Computed values

With r²SCAN, we obtain for Hg$_5$S$_2$Se$_2$Te (space group I-4m2) a theoretical electronic band gap of 0.00 eV.
With DFT-LDA, we obtain for Pb$_3$HfZr$_2$O$_9$ (space group Cmmm) a theoretical electronic band gap of 2.34 eV.